Calculated properties

compound & space group & theory & remark & result \\
\hline
ordered Ga$_{0.25}$Al$_{0.75}$As & P$\bar{4}$3m, no. 215 & r²SCAN & - & strongest Raman line above 50 cm⁻¹ 243 cm⁻¹; scattering efficiency of the strongest Raman line above 50 cm⁻¹ 628.2 10⁻⁹ per cm and steradian; scattering efficiency of all the Raman lines above 50 cm⁻¹, longitudinal ones aside 1606.6 10⁻⁹ per cm and steradian; share of the strongest Raman line in the spectrum's area 39 %; highest vibration at Γ, without the longitudinal shift 380 cm⁻¹ \\
NdB3O6 & C2/c & GGA-PBEsol & with a line 94% as strong at 356 cm⁻¹ & strongest Raman line above 50 cm⁻¹ 1410 cm⁻¹ \\